Calculated properties

Calculations on B19 WIr with r²SCAN yield a maximum first-shell bond length around iridium of 2.804 angstrom.
Calculations on AlNbCN [P-6m2] with PET-MAD-S 1.6 (machine-learned potential) yield an elastic stiffness c44 of 120.4 GPa, a Poisson's ratio νH in the Hill approximation of 0.237, a longitudinal wave velocity of the polycrystalline aggregate of 8.556 km s⁻¹, a polycrystalline shear wave velocity of 5.025 km s⁻¹ and a Debye characteristic temperature from elastic data of 772.1 K.